Calculated properties

| compound | system | functional | remark | result |
|---|---|---|---|---|
| tetragonal SrTiO3(001) with TiO2 termination, initially bare, after uptake of 2.5 HBr/nm² | reaction HBr(g) → HBr(surface, split or whole), lateral cell area of 1.21 nm² | RPBE//r2SCAN+rVV10 | not checked against measurements; a rebuilt layer, which a real surface needn't reach | mean energy of reaction for building up this coverage from zero -1.22 eV; mean ΔE_rxn from 0.8 nm⁻² up to this coverage -1.12 eV |
| rearranged form of bare C54-TiSi2(001), after adsorbing 11.5 S per nm² | reaction S(g) → S(surface), 1.57 nm² cell | r2SCAN+rVV10 | not checked against measurements; a rebuilt layer, which a real surface needn't reach | mean energy of reaction for building up this coverage from zero -4.61 eV |
| AlN(10-10) with one fluorine (F) on each top Al and one H on each top N, in which 2.2 N per nm² are replaced by 3 F each | reaction N(surface) + 3 HF(g) → 3 F(surface) + NH3(g), lateral cell area of 0.93 nm² | HSE06//r2SCAN+rVV10 | not checked against measurements; a rebuilt layer, which a real surface needn't reach | mean energy of reaction for building up this coverage from zero -2.55 eV; mean ΔE_rxn from 1.1 nm⁻² up to this coverage -3.13 eV |
| bixbyite Y2O3(111) − 1.5 O/nm² + 1.5 S/nm² (exchange on the bare surface) | reaction O(surface) + 1/2 S2(g) → S(surface) + 1/2 O2(g), lateral cell area of 1.94 nm² | HSE06//r2SCAN+rVV10 | not checked against measurements | mean energy of reaction for building up this coverage from zero 1.35 eV |
| initially clean α-Al2O3(1-102) surface with 8.2 O atoms per nm² each replaced by 2 F | reaction O(surface) + 2 HF(g) → 2 F(surface) + H2O(g), lateral cell area of 1.22 nm² | r2SCAN+rVV10 | not checked against measurements; a rebuilt layer, which a real surface needn't reach | mean energy of reaction for building up this coverage from zero -2.23 eV; mean ΔE_rxn from 6.6 nm⁻² up to this coverage -2.16 eV |
| O adsorbed on clean Pd(111), coverage 11.4 nm⁻² | reaction 1/2 O2(g) → O(surface), lateral cell area of 0.79 nm² | rev-vdW-DF2//r2SCAN+rVV10 | r2SCAN+rVV10 missed its lab check; a rebuilt layer, which a real surface needn't reach; its electronic state is in doubt; r2SCAN+rVV10's magnetism here may be an artefact | mean energy of reaction for building up this coverage from zero -0.91 eV; mean ΔE_rxn from 7.6 nm⁻² up to this coverage -0.60 eV |
| diamond(111), with one H on each top C atom, after replacing 4.6 H per nm² by Cl | reaction H(surface) + HCl(g) → Cl(surface) + H2(g), 0.88 nm² cell | r2SCAN+rVV10 | this method missed its lab check on metals | mean energy of reaction for building up this coverage from zero 0.64 eV; mean ΔE_rxn from 1.1 nm⁻² up to this coverage 0.65 eV |
| Si0.5Ge0.5(100) p(2×2) buckled-dimer surface with 0.8 O atoms nm⁻² adsorbed on the initially clean surface | reaction H2O(g) → O(surface) + H2(g), lateral cell area of 1.23 nm² | HSE06//r2SCAN+rVV10 | r2SCAN+rVV10 missed its lab check on metals; a rebuilt layer, which a real surface needn't reach; one random arrangement of the alloy | mean energy of reaction for building up this coverage from zero -1.04 eV |
| initially bare 4H-SiC(11-20) after adsorption of 1.9 I per nm² | reaction HI(g) → I(surface) + 1/2 H2(g), lateral cell area of 1.07 nm² | rev-vdW-DF2//r2SCAN+rVV10 | r2SCAN+rVV10 missed its lab check on metals | mean energy of reaction for building up this coverage from zero -1.49 eV |
| Ge(111), H-capped at every top Ge atom, with Br in place of 7.2 H per nm² | reaction H(surface) + 1/2 Br2(g) → Br(surface) + 1/2 H2(g), lateral cell area of 1.25 nm² | RPBE//r2SCAN+rVV10 | r2SCAN+rVV10 missed its lab check on metals | mean energy of reaction for building up this coverage from zero -0.96 eV |
| initially bare (110) surface of rutile GeO2 after exchanging 1.9 oxygen atoms per square nanometer for 2 chlorine atoms apiece | reaction O(surface) + Cl2(g) → 2 Cl(surface) + 1/2 O2(g), lateral cell area of 1.07 nm² | HSE06//r2SCAN+rVV10 | not checked against measurements; sensitive to the slab's thickness | mean energy of reaction for building up this coverage from zero -0.25 eV |
| Cl adsorbed on clean Ru(10-10), coverage 17.4 nm⁻² | reaction HCl(g) → Cl(surface) + 1/2 H2(g), lateral cell area of 0.92 nm² | rev-vdW-DF2//r2SCAN+rVV10 | r2SCAN+rVV10 missed its lab check; a rebuilt layer, which a real surface needn't reach; its electronic state is in doubt; r2SCAN+rVV10's magnetism here may be an artefact | mean energy of reaction for building up this coverage from zero -0.51 eV |
| GaN(10-10) with each uppermost Ga singly capped by F and each uppermost N by H, at 8.1 adsorbed HF per nm² | reaction HF(g) → HF(surface, split or whole), lateral cell area of 0.99 nm² | rev-vdW-DF2//r2SCAN+rVV10 | not checked against measurements; a rebuilt layer, which a real surface needn't reach | mean energy of reaction for building up this coverage from zero -0.70 eV; mean ΔE_rxn from 6.1 nm⁻² up to this coverage -0.74 eV |
| initially bare monoclinic WO3(001), after replacing 5.5 O per nm² by 2 Cl each | reaction O(surface) + Cl2(g) → 2 Cl(surface) + 1/2 O2(g), 1.08 nm² cell | r2SCAN+rVV10 | not checked against measurements; a rebuilt layer, which a real surface needn't reach | mean energy of reaction for building up this coverage from zero 0.42 eV |
| α-quartz SiO2(10-10) with 7.6 vicinal silanols per nm², after replacing 7.6 OH per nm² by F | reaction OH(surface) + 1/2 F2(g) → F(surface) + 1/2 O2(g) + 1/2 H2(g), 1.31 nm² cell | r2SCAN+rVV10 | not checked against measurements | mean energy of reaction for building up this coverage from zero -0.57 eV |
| O-adsorbed GaAs(110) (θ = 8.9 O/nm², initially adsorbate-free surface) | reaction H2O(g) → O(surface) + H2(g), lateral cell area of 1.35 nm² | rev-vdW-DF2//r2SCAN+rVV10 | r2SCAN+rVV10 missed its lab check on metals; a rebuilt layer, which a real surface needn't reach | mean energy of reaction for building up this coverage from zero -0.06 eV |
| Cl-adsorbed In0.5Ga0.5As(110) (θ = 16.5 Cl/nm², initially adsorbate-free surface) | reaction HCl(g) → Cl(surface) + 1/2 H2(g), lateral cell area of 1.46 nm² | r2SCAN+rVV10 | this method missed its lab check on metals; a rebuilt layer, which a real surface needn't reach; the alloy is an ordered stand-in | mean energy of reaction for building up this coverage from zero -0.63 eV |